DFT results

According to HSE06 hybrid DFT, orthorhombic ZnInScSe3 (No. 63) has a lattice constant a of 3.948 Å, a lattice constant b of 14.65 Å, a lattice constant c of 10.46 Å, a density of 5.075 g/cm³, a mean distance to the nearest neighbour of 2.642 Å and a shortest distance between two atoms of 2.427 Å. According to r2SCAN meta-GGA, Re substituting for Ge in Mn2CoGe (F-43m) (1 in 8) (remark: doubtful) has a lattice constant a of 5.890 Å, a mean distance from the doped site to its 8 nearest neighbours of 2.554 Å and a change in volume per atom of -2.892 %. According to r2SCAN meta-GGA, monoclinic Cr2GaKO8 (No. 12) has a lattice constant a of 8.527 Å, a lattice constant b of 5.442 Å and a lattice constant c of 7.674 Å. At the r2SCAN meta-GGA level, a W substitutional on Zr (W(Zr)) in tetragonal ZrS (No. 129) (12.5% W substitution) shows a lattice constant a of 3.557 Å, a lattice constant c of 5.813 Å, a mean distance from the doped site to its 6 nearest neighbours of 2.638 Å and a change in volume per atom of 2.066 %. According to r2SCAN meta-GGA, a Li substitutional on Mg (Li(Mg)) in tetragonal MgNaSb (No. 129) (site fraction 1/8) has a lattice constant a of 4.597 Å, a lattice constant c of 7.685 Å, a mean distance from the doped site to its 12 nearest neighbours of 3.214 Å and a change in volume per atom of -1.285 %. At the r2SCAN meta-GGA level, a Pb substitutional on Sn (Pb(Sn)) in trigonal SnIn4Ag3 (No. 156) (site fraction 1/4) (remark: doubtful: the cells may differ in a second way, such as a distortion that only some of them made, so their differences needn't come from the stated change) shows a lattice constant a of 3.197 Å, a lattice constant c of 20.92 Å, a mean distance from the doped site to its 12 nearest neighbours of 3.442 Å and a change in volume per atom of 1.221 %. According to r2SCAN meta-GGA, a Sr substitutional on Ba (Sr(Ba)) in monoclinic CuBaSi2P3 (No. 11) (site fraction 1/6) has a lattice constant a of 4.534 Å, a lattice constant b of 10.19 Å, a lattice constant c of 6.934 Å, a mean distance from the doped site to its 9 nearest neighbours of 3.358 Å and a change in volume per atom of -1.077 %. At the r2SCAN meta-GGA level, a S substitutional on As (S(As)) (site 2 of 5) in triclinic Al2Ga4As5Sb (No. 1) (site fraction 1/10) shows a lattice constant a of 4.092 Å, a lattice constant b of 6.664 Å, a lattice constant c of 10.68 Å, a mean distance from the doped site to its 4 nearest neighbours of 2.510 Å and a change in volume per atom of 0.173 %.